{"compound": "KMnCl3", "space_group": "P4/mbm", "system": "(101) surface, 8.1 Å film", "method": "r²SCAN", "remark": "not the ground state", "surface energy [J/m^2]": 0.2}